Calculations on the (001) surface of MnS₂ in Pa-3, No. 205 (5.4-Å-thick slab) with DFT (r2SCAN) yield an electronic DOS in a window of about ±0.2 eV centered on the Fermi energy of 0.193 states/eV per atom, a spin polarization P close to the Fermi level of -54.87 % and a max. atomic spin moment ms of 3.129 Bohr magnetons.
With optB88-vdW, we obtain for the (010) surface of IrCu₂Al₃ in Cmmm, No. 65 (18.8-Å-thick slab) an electronic DOS in a window of about ±0.2 eV centered on the Fermi energy of 0.317 states/eV per atom.
Calculations on the (001) surface of Fe₃Ni₂ in C2/m, No. 12 (11.0-Å-thick slab) with DFT (PBE) yield an electronic DOS in a window of about ±0.2 eV centered on the Fermi energy of 0.952 states/eV per atom, a spin polarization P close to the Fermi level of -57.77 % and a max. atomic spin moment ms of 2.735 Bohr magnetons.
With DFT (PBE), we obtain for TaNbAsP in Imm2, No. 44 an electronic DOS in a window of about ±0.2 eV centered on the Fermi energy of 0.150 states/eV per atom and a mean Fermi velocity ⟨vF⟩ of 3.470 10⁵ m/s.
Calculations on the (0001) surface of TaGeSi in P3₂12, No. 153 (13.3-Å-thick slab) with DFT (PBEsol) yield an electronic DOS in a window of about ±0.2 eV centered on the Fermi energy of 0.625 states/eV per atom.
With r2SCAN+rVV10, we obtain for a (100) film of Co4Pd3 (about 10 Å thick ({211} on the underlying cubic axes), with Pt for the outermost Pd) an electronic DOS in a window of about ±0.2 eV centered on the Fermi energy of 0.831 states/eV per atom, a spin polarization P close to the Fermi level of -67.04 % and a max. atomic spin moment ms of 2.156 Bohr magnetons.
Calculations on the (100) surface of LiMnAs in P4/nmm, No. 129 (5.7-Å-thick slab) with DFT (PBE) (remark: not the ground state; doubtful) yield an electronic DOS in a window of about ±0.2 eV centered on the Fermi energy of 0.391 states/eV per atom and a spin polarization P close to the Fermi level of 28.27 %.
Calculations on the (100) surface of FeB-type HfSi (6.8-Å-thick slab) with DFT (r2SCAN) yield an electronic DOS in a window of about ±0.2 eV centered on the Fermi energy of 0.389 states/eV per atom.
With DFT (PBEsol), we obtain for the (001) surface of Al in Fm-3m, No. 225 (10.0-Å-thick slab) an electronic DOS in a window of about ±0.2 eV centered on the Fermi energy of 0.476 states/eV per atom.
With optB88-vdW, we obtain for Co2Al5 in C2/m an electronic DOS in a window of about ±0.2 eV centered on the Fermi energy of 0.377 states/eV per atom.
With DFT (r2SCAN), we obtain for Ag₂InSn in P2₁/m, No. 11 an electronic DOS in a window of about ±0.2 eV centered on the Fermi energy of 0.315 states/eV per atom.
Calculations on CrFeTe2 in P-3m1 with DFT (PBE) yield an electronic DOS in a window of about ±0.2 eV centered on the Fermi energy of 0.491 states/eV per atom, a mean Fermi velocity ⟨vF⟩ of 3.768 10⁵ m/s, a spin polarization P close to the Fermi level of 67.29 % and a max. atomic spin moment ms of 3.057 Bohr magnetons.
With DFT (r2SCAN), we obtain for the (100) surface of PdNiGeSi in Pmn2₁, No. 31 (10.0-Å-thick slab) (remark: doubtful) an electronic DOS in a window of about ±0.2 eV centered on the Fermi energy of 0.342 states/eV per atom.
Calculations on Hf₃C₂N in I4/mmm, No. 139 with DFT (PBEsol) yield an electronic DOS in a window of about ±0.2 eV centered on the Fermi energy of 0.190 states/eV per atom, a Hill shear modulus of 208.3 GPa, a polycrystalline Young's modulus (Hill) of 496.5 GPa, an elastic stiffness constant C11 of 534.3 GPa, an elastic stiffness constant C12 of 163.0 GPa and an elastic stiffness constant C13 of 107.8 GPa.
With DFT (r2SCAN), we obtain for the (110) surface of SrCu2N2 in P2/m (12.5 Å film) an electronic DOS in a window of about ±0.2 eV centered on the Fermi energy of 0.672 states/eV per atom.
With SCC-DFTB (tight binding), we obtain for the (001) surface of 3C-Ag (12.0-Å-thick slab) an electronic DOS in a window of about ±0.2 eV centered on the Fermi energy of 0.321 states/eV per atom.
With DFT (PBEsol), we obtain for the (100) surface of Fe₄Co in C2/m, No. 12 (3.5-Å-thick slab) (remark: doubtful) an electronic DOS in a window of about ±0.2 eV centered on the Fermi energy of 2.041 states/eV per atom.
Calculations on the (110) surface of NiCuAl₂ in P4/mmm, No. 123 (6.2-Å-thick slab) with WC yield an electronic DOS in a window of about ±0.2 eV centered on the Fermi energy of 0.424 states/eV per atom.
Calculations on the (010) surface of PtNiGeSi in P2₁/m, No. 11 (3.6-Å-thick slab) with DFT (PBE) yield an electronic DOS in a window of about ±0.2 eV centered on the Fermi energy of 0.368 states/eV per atom.
Calculations on the (10-10) surface of β-Nb2N in P-31m (13.7 Å film) with revPBE yield an electronic DOS in a window of about ±0.2 eV centered on the Fermi energy of 0.626 states/eV per atom.
With DFT (PBE), we obtain for the (11-20) surface of MoP in P-6m2, No. 187 (11.2-Å-thick slab) an electronic DOS in a window of about ±0.2 eV centered on the Fermi energy of 0.709 states/eV per atom.
With DFT-LDA, we obtain for the (0001) surface of WPb₂ in P6₂22, No. 180 (10.2-Å-thick slab) an electronic DOS in a window of about ±0.2 eV centered on the Fermi energy of 0.894 states/eV per atom.
Calculations on the (11-20) surface of NiCuAl in P3m1 (4.0 Å film) with DFT (PBE) yield an electronic DOS in a window of about ±0.2 eV centered on the Fermi energy of 0.971 states/eV per atom.
With DFT (PBE), we obtain for a (001) film of TiSi2 (about 9 Å thick, with Hf for the outermost Ti) an electronic DOS in a window of about ±0.2 eV centered on the Fermi energy of 0.565 states/eV per atom.